DFT results

Within r²SCAN, GdRh [Pm-3m] is found to have a Bader partial charge averaged over Gd sites of 1.43 e and a Bader partial charge averaged over Rh sites of -1.43 e.
EuC2 [I4/mmm] was studied in r²SCAN, where its Pugh ratio (K/G) equals 1.92, its P-wave velocity V_P equals 4.10 km s⁻¹, its S-wave velocity V_S equals 2.27 km s⁻¹, its Debye velocity equals 2.53 km s⁻¹, its θ_D equals 295 K and its minimum lattice thermal conductivity κ_min equals 0.74 W m-1 K-1.
Within r²SCAN, In2ZnLa2 [C2/m] is found to have a V_zz(Zn) of 3.08 ×10²¹ V/m², a quadrupole asymmetry parameter for zinc of 0.62, a magnitude of the Zn quadrupole coupling constant of 9.08 MHz and a highest NQR transition frequency for Zn of 2.56 MHz.
CsPbYO3 [P21/m] was studied in r²SCAN+SOC, where its r2SCAN gap with SOC equals 2.92 eV.
La3Ga4Ge4 [Immm] was studied in r²SCAN, where its density of states at the Fermi energy equals 0.44 per eV per atom.
Within r²SCAN, V3Ta3B4 [Amm2] is found to have a volume-normalised absorption cross-section of a small spherical particle in water over 400–700 nm of 12 μm²/μm³ and a volume-normalised absorption cross-section of a small spherical particle in water over 700–1350 nm of 4.7 μm²/μm³.
Within r²SCAN, Ba2YPt4Sn3 [P-4m2] is found to have a density of states at the Fermi energy of 0.47 per eV per atom.
Within r²SCAN, GdTmP2O8 [I-4m2] is found to have an energy separation to the next conduction band of the same spin of 0.00 eV, an exchange splitting between the conduction band minima of the two spin channels of 1.29 eV, a hole effective mass of 3.3 m0, a hole density-of-states effective mass of 4.1 m0, a N_V (300 K) of 2.1e+20 cm⁻³ and a VB1–VB2 splitting in the spin channel of the VBM of 0.00 eV.